First-principles data

initially bare Ru(10-10), after adsorbing 1.1 S per nm², 0.92 nm² cell | r²SCAN+rVV10 (remark: from a provisional projection; r2SCAN+rVV10's magnetism here may be an artefact) | ICOHP_avg,before of retained Ru–Ru back bonds for surface Ru that ends up bonded to 1 added S: -1.60 eV | mean ICOHP of the intact Ru–Ru back bonds after modification, for surface Ru bonded to 1 added S: -1.48 eV